Simulation summary

DFT (PBEsol) gives Sc4PdPt2Ga intermetallic [R-3m, #166] an E_form of -1.00 eV per atom.

rev-vdW-DF2 predicts that CrSb2Se6 [R3, #146] has a density of electronic states g(E) within roughly 0.2 eV on either side of the Fermi level of 0.382 states/eV per atom, a spin polarization P close to the Fermi level of 1.68 % and a largest on-site spin moment of 2.447 μ_B.

AM05 predicts that Hf2N2Se [P63/mmc] (remark: doubtful: it includes the strain energy of another functional's geometry) has an E_form of -1.69 eV per atom.

DFT (PBEsol) gives Fr3CuAg2Bi2 intermetallic [C2/m, #12] (remark: without LO-TO splitting) an ω_max(Γ) of 210 cm⁻¹.